hybrid DFT (HSE06) predicts that a slab model of the (001) surface of CsF2 (ca. 11 Å thick, outermost fluorine exchanged for chlorine) (remark: doubtful: the average over energy may be far from the value at the Fermi level itself, and can even change the other way) has a density of states within about 0.2 eV of the Fermi energy of 1.449 states/eV per atom.
DFT (PBEsol) predicts that BaPtZn [P6_3/mmc] has a density of states within about 0.2 eV of the Fermi energy of 0.463 states/eV per atom.
r2SCAN+SOC predicts that Hf2VC3 [I4/mmm] has a density of states within about 0.2 eV of the Fermi energy of 0.358 states/eV per atom.
DFT (PBEsol) gives CaNiO3 [I4/mcm] a density of states within about 0.2 eV of the Fermi energy of 0.958 states/eV per atom, a spin polarization near the Fermi level of -38.70 % and a largest atomic spin magnetic moment of 0.207 μB.
BLYP gives the (100) surface of LaRuNAs [P4/nmm] (6.1 Å film) a density of states within about 0.2 eV of the Fermi energy of 0.599 states/eV per atom.
hybrid DFT (HSE06) predicts that a (100)-oriented surface of V2AuS4 [Imm2] (film 7.8 angstroms in thickness) has a density of states within about 0.2 eV of the Fermi energy of 0.259 states/eV per atom.
r2SCAN+rVV10 gives CaAg4Zn2 [I4/mmm] a density of states within about 0.2 eV of the Fermi energy of 0.325 states/eV per atom.
DFT-LDA gives a (110)-oriented surface of In2PSb [Amm2] (film 9.1 angstroms in thickness) a density of states within about 0.2 eV of the Fermi energy of 0.291 states/eV per atom.
r2SCAN+rVV10 predicts that Ni7GaP2 [I4/mmm] has a density of states within about 0.2 eV of the Fermi energy of 0.486 states/eV per atom.
DFT-LDA gives a (110)-oriented surface of MgAg8Sn2 [C2/m] (film 7.9 angstroms in thickness) a density of states within about 0.2 eV of the Fermi energy of 0.452 states/eV per atom.
DFT (PBEsol) predicts that a (100)-oriented surface of AuAg2In [I-4m2] (film 8.3 angstroms in thickness) (remark: doubtful) has a density of states within about 0.2 eV of the Fermi energy of 0.334 states/eV per atom.
DFT (r2SCAN) predicts that NbW [P4/nmm] has a density of states within about 0.2 eV of the Fermi energy of 0.605 states/eV per atom.